Compound & Symmetry & Method & Volume [Å³ per atom] \\
\hline
Li2CdB2 & P-6m2 & DFT (r2SCAN) & 13.0 \\
HfTa$_{3}$N$_{6}$ & No. 12 & DFT-PBE & 12.6 \\